Computed values

the aqueous cleavage of the Si-Si bond of SiH2(OH)-Si(SiH3)2GeH3 (a cluster model of SiGe) by F⁻, 3 further explicit waters, etchant at 1 mol/L, associative path by r2SCAN-D4/SMD//B3LYP-D4 (remark: this method missed its lab check; in ωB97M-V/SMD it lies below a neighboring minimum, so is no barrier from that side; the vibrations don't confirm a saddle) -> Gibbs energy of the second transition state relative to the separated reactants (Si-Si breaks, 25 °C) 24.9 kJ/mol
hydrolytic cleavage of the Si-Si bond of SiH₂(OH)-SiF₃ in liquid water (cluster model for Si), 3 further explicit waters, in pure water, associative path by PBE0-D3(BJ)/SMD//B3LYP-D4 (remark: this method missed its lab check; in ωB97M-V/SMD it lies below a neighboring minimum, so is no barrier from that side) -> Gibbs energy of the second transition state relative to the separated reactants (H transfer, 25 °C) 38.4 kJ/mol, Gibbs energy of the third transition state relative to the separated reactants (Si-Si breaks, 25 °C) 52.8 kJ/mol, Gibbs energy of the fourth transition state relative to the separated reactants (2 H transfers, 25 °C) 22.9 kJ/mol
aqueous cleavage of the Si-O bond of Si(OH)2(O⁻)-OSiH3 (a cluster model of SiO2 in an alkali) by acid hydrolysis with H3O⁺, 3 further explicit waters, etchant at 1 mol/L, associative path by PBE0-D3(BJ)/SMD//B3LYP-D4 (remark: this method missed its lab check; in ωB97M-V/SMD it lies below a neighboring minimum, so is no barrier from that side) -> Gibbs energy of the second transition state relative to the separated reactants (2 H transfers, 25 °C) -1.5 kJ/mol, Gibbs energy of the third transition state relative to the separated reactants (Si-O breaks and H transfer, 25 °C) 0.4 kJ/mol
Si–F bond-breaking reaction of SiH₃-F with water in the aqueous phase, 3 further explicit waters, in pure water, associative path by DLPNO-CCSD(T)/CBS//B3LYP-D4 plus ωB97M-V/SMD solvation (remark: this method missed its lab check; in ωB97M-V/SMD it lies below a neighboring minimum, so is no barrier from that side) -> Gibbs energy of the second transition state relative to the separated reactants (2 H transfers, 25 °C) 76.8 kJ/mol, Gibbs energy of the third transition state relative to the separated reactants (Si-F breaks and 2 H transfers, 25 °C) 79.7 kJ/mol
Sn–N bond scission by H₃PO₄(aq) in the Sn(OH)₃-NHSn(OH)₃ cluster model of an oxidized Sn nitride surface, 3 further explicit waters, etchant at 1 mol/L, a path on which the metal first binds the new group by ωB97M-V/SMD//B3LYP-D4 (remark: this method missed its lab check; no saddle was found, so a constrained structure stands in for it; includes the metal's uptake of water; the metal may hold too few waters; forms with a further bridge, which can be much lower, were left out) -> Gibbs energy of the second transition state relative to the separated reactants (Sn-N breaks, 25 °C) -58.3 kJ/mol
aqueous cleavage of the Si-Si bond of Si(SiH3)(CH3)(OH)-SiH3 (a cluster model of silicon with carbon) by water, 3 further explicit waters, in pure water, direct path with no adduct by LC-ωPBE-D3(BJ)/SMD//B3LYP-D4 (remark: this method missed its lab check; in ωB97M-V/SMD it lies below a neighboring minimum, so is no barrier from that side) -> Gibbs energy of the second transition state relative to the separated reactants (2 H transfers, 25 °C) 89.6 kJ/mol
acid hydrolysis of the Si–O bond in SiF₃-OPO(OH)₂ (a cluster model of phosphosilicate glass) by H₃O⁺ in aqueous solution, 3 further explicit waters, etchant at 1 mol/L, associative path by ωB97M-V/C-PCM//B3LYP-D4 (remark: this method missed its lab check; in ωB97M-V/SMD it lies below a neighboring minimum, so is no barrier from that side; probably too high, as the hydronium must stay beside the bond) -> Gibbs energy of the second transition state relative to the separated reactants (2 H transfers, 25 °C) 28.9 kJ/mol
acidic hydrolysis of Si(OSiH₃)₂(NH₂)-NHSiH₃ (a SiON cluster model) at the Si-N bond by H₃O⁺ in aqueous solution, 3 further explicit waters, etchant at 1 mol/L, associative path by r2SCAN-D4/SMD//B3LYP-D4 (remark: this method missed its lab check; in ωB97M-V/SMD it lies below a neighboring minimum, so is no barrier from that side) -> Gibbs energy of the second transition state relative to the separated reactants (H transfer, 25 °C) 3.0 kJ/mol
HF-promoted Si–N hydrolysis of the silicon nitride model cluster Si(NH₂)₃-NHSiH₃ in water, 3 further explicit waters, etchant at 1 mol/L, associative path by LC-ωPBE-D3(BJ)/SMD//B3LYP-D4 (remark: this method missed its lab check; in ωB97M-V/SMD it lies below a neighboring minimum, so is no barrier from that side) -> Gibbs energy of the second transition state relative to the separated reactants (2 H transfers, 25 °C) 7.4 kJ/mol
H₃PO₄-promoted Si–N hydrolysis of the silicon nitride model cluster Si(NH₂)₃-NHSiF₃ in water, 3 further explicit waters, etchant at 1 mol/L, associative path by ωB97M-V/C-PCM//B3LYP-D4 (remark: this method missed its lab check; in ωB97M-V/SMD it lies below a neighboring minimum, so is no barrier from that side) -> Gibbs energy of the second transition state relative to the separated reactants (H transfer, 25 °C) 11.1 kJ/mol, Gibbs energy of the third transition state relative to the separated reactants (2 H transfers, 25 °C) 11.1 kJ/mol, Gibbs energy of the fourth transition state relative to the separated reactants (H transfer, 25 °C) 22.6 kJ/mol, Gibbs energy of the fifth transition state relative to the separated reactants (H transfer, 25 °C) 19.3 kJ/mol
oxidation of the Ga–Sb bond in the GaSb cluster model Ga(OH)₂(H₂O)-SbH₂ by H₂O₂ in aqueous solution, 3 further explicit waters, etchant at 1 mol/L, multistep oxidation by ωB97M-V/C-PCM//B3LYP-D4 (remark: this method missed its lab check; probably too high, as this functional overestimates saddles with a long O-O bond; includes the metal's uptake of water; the metal may hold too few waters) -> Gibbs energy of the second transition state relative to the separated reactants (Ga-O forms, Sb-O forms, Ga-Sb breaks and O-O breaks, 25 °C) 105.6 kJ/mol
aqueous-phase splitting of the Ga(OH)₂(H₂O)-OIn(OH)₂(H₂O) cluster at its Ga-O linkage by HCl (model for IGZO, ITO and other In, Ga, Zn or Sn oxides), 3 further explicit waters, etchant at 1 mol/L, its parts already together, a path on which the metal first binds the new group by ωB97M-V/C-PCM//B3LYP-D4 (remark: this method missed its lab check; in ωB97M-V/SMD it lies below a neighboring minimum, so is no barrier from that side; includes the metal's uptake of water; the metal may hold too few waters; forms with a further bridge, which can be much lower, were left out) -> Gibbs energy of the second transition state relative to the separated reactants (Ga-O breaks, 25 °C) -86.4 kJ/mol
two-HF pathway for Ge–O cleavage in the Ge(OH)₃-OGe(OH)₃ model of GeO₂ in aqueous solution, 3 further explicit waters, etchant at 1 mol/L, its parts already together, associative path by ωB97M-V/SMD//B3LYP-D4 (remark: this method missed its lab check; in ωB97M-V/SMD it lies below a neighboring minimum, so is no barrier from that side) -> Gibbs energy of the second transition state relative to the separated reactants (H transfer, 25 °C) 15.6 kJ/mol
Ge-Ge bond cleavage in GeH₂F-GeH₃ (a cluster model of germanium) by OH⁻ in aqueous solution, 3 further explicit waters, etchant at 1 mol/L, associative path by ωB97M-V/SMD//B3LYP-D4 (remark: this method missed its lab check; no saddle was found, so a constrained structure stands in for it) -> Gibbs energy of the second transition state relative to the separated reactants (Ge-Ge breaks, 25 °C) 64.8 kJ/mol
the aqueous cleavage of the Ge-Ge bond of GeH(GeH3)F-GeH3 (a cluster model of germanium) by F⁻, 3 further explicit waters, etchant at 1 mol/L, associative path by r2SCAN-D4/SMD//B3LYP-D4 (remark: this method missed its lab check; in ωB97M-V/SMD it lies below a neighboring minimum, so is no barrier from that side) -> Gibbs energy of the second transition state relative to the separated reactants (Ge-O forms and Ge-Ge breaks, 25 °C) 118.7 kJ/mol
aqueous-phase reaction of HF₂⁻ with the hydrogen-terminated Si10 cage that cleaves the SiH₂-Si bond at an edge site representing the (100) surface, 3 further explicit waters, etchant at 1 mol/L, associative path by ωB97M-V/SMD//B3LYP-D4 (remark: this method missed its lab check; no saddle was found, so a constrained structure stands in for it) -> Gibbs energy of the second transition state relative to the separated reactants (Si-Si breaks, 25 °C) 92.2 kJ/mol
acidic hydrolysis of Si(NH₂)₂(OH)-OSiH₃ (a SiON cluster model) at the Si-O bond by H₃O⁺ in aqueous solution, 3 further explicit waters, etchant at 1 mol/L, associative path by DLPNO-CCSD(T)/CBS//B3LYP-D4 plus ωB97M-V/SMD solvation (remark: this method missed its lab check; in ωB97M-V/SMD it lies below a neighboring minimum, so is no barrier from that side) -> Gibbs energy of the second transition state relative to the separated reactants (H transfer, 25 °C) -3.8 kJ/mol
acidic hydrolysis of Si(NHSiH₃)(OSiH₃)(OH)-NHSiH₃ (a SiON cluster model) at the Si-N bond by H₃O⁺ in aqueous solution, 3 further explicit waters, etchant at 1 mol/L, associative path by LC-ωPBE-D3(BJ)/SMD//B3LYP-D4 (remark: this method missed its lab check; in ωB97M-V/SMD it lies below a neighboring minimum, so is no barrier from that side) -> Gibbs energy of the second transition state relative to the separated reactants (H transfer, 25 °C) 37.2 kJ/mol, Gibbs energy of the third transition state relative to the separated reactants (H transfer, 25 °C) 46.1 kJ/mol
the aqueous cleavage of the Sn-O bond of Sn(OH)3-OZn(OH)(H2O)2 (a cluster model of an oxide of In, Ga, Zn or Sn, such as IGZO or ITO) by HF2⁻, 3 further explicit waters, etchant at 1 mol/L, a path on which the metal first binds the new group by LC-ωPBE-D3(BJ)/SMD//B3LYP-D4 (remark: this method missed its lab check; in ωB97M-V/SMD it lies below a neighboring minimum, so is no barrier from that side; includes the metal's uptake of water; the metal may hold too few waters; forms with a further bridge, which can be much lower, were left out) -> Gibbs energy of the second transition state relative to the separated reactants (H transfer, 25 °C) -78.6 kJ/mol
the aqueous cleavage of the Ge-F bond of [GeF5-F]²⁻ by water, 3 further explicit waters, in pure water, dissociative path by LC-ωPBE-D3(BJ)/SMD//B3LYP-D4 (remark: this method missed its lab check; in ωB97M-V/SMD it lies below a neighboring minimum, so is no barrier from that side; continuum solvation is poor at so high a charge) -> Gibbs energy of the second transition state relative to the separated reactants (Ge-O forms, 25 °C) 83.6 kJ/mol
silicon nitride wet-etch step in which aqueous H₃O⁺ breaks the Si-N bond of the model cluster Si(NHSiH₃)F₂-NHSiH₃ by acid hydrolysis, 3 further explicit waters, etchant at 1 mol/L, associative path by LC-ωPBE-D3(BJ)/SMD//B3LYP-D4 (remark: this method missed its lab check; in ωB97M-V/SMD it lies below a neighboring minimum, so is no barrier from that side) -> Gibbs energy of the second transition state relative to the separated reactants (H transfer, 25 °C) 17.4 kJ/mol
the aqueous cleavage of the Ga-P bond of Ga(OH)2(H2O)-PH2 (a cluster model of GaP) by water, 2 further explicit waters, in pure water, hydrolysis by DLPNO-CCSD(T)/CBS//B3LYP-D4 plus ωB97M-V/SMD solvation (remark: this method missed its lab check; in ωB97M-V/SMD it lies below a neighboring minimum, so is no barrier from that side; includes the metal's uptake of water; the metal may hold too few waters) -> Gibbs energy of the second transition state relative to the separated reactants (Ga-P breaks, 25 °C) 19.3 kJ/mol
the aqueous cleavage of the Si-N bond of SiF3-NH2 (a cluster model of silicon nitride) by OH⁻, 3 further explicit waters, etchant at 1 mol/L, associative path by LC-ωPBE-D3(BJ)/SMD//B3LYP-D4 (remark: this method missed its lab check; in ωB97M-V/SMD it lies below a neighboring minimum, so is no barrier from that side) -> Gibbs energy of the second transition state relative to the separated reactants (2 H transfers, 25 °C) 10.8 kJ/mol, Gibbs energy of the fourth transition state relative to the separated reactants (H transfer, 25 °C) -46.7 kJ/mol
HF₂⁻ attack on a Si(OH)₂F-OSi(OH)₃ cluster representing SiO₂ with Si–O bond rupture in aqueous medium, 3 further explicit waters, etchant at 1 mol/L, associative path by LC-ωPBE-D3(BJ)/SMD//B3LYP-D4 (remark: this method missed its lab check; in ωB97M-V/SMD it lies below a neighboring minimum, so is no barrier from that side) -> Gibbs energy of the second transition state relative to the separated reactants (H transfer, 25 °C) 23.5 kJ/mol